First-principles data

formula & space group & system & method & remark & result \\
\hline
Ga3AlP4 & P-43m & Sn on Ga's site, an ordered alloy, with the pure elements as reservoirs & HSE & not checked against measurements & E_form (EF at midgap) 1.27 eV; stable charge state q at midgap EF 1 e; formation energy E_f of the defect with charge +1 for a Fermi level at the top of the valence band 0.13 eV; formation energy E_f of the defect with charge 0 for a Fermi level at the top of the valence band 2.27 eV \\
MgZn3Se4 & P-43m & interstitial Pd, an ordered alloy, with the pure elements as reservoirs & rev-vdW-DF2 with HSE06 band edges & a lower state may be missing; not checked against measurements & E_form (EF at midgap) 1.33 eV; stable charge state q at midgap EF 0.00 e \\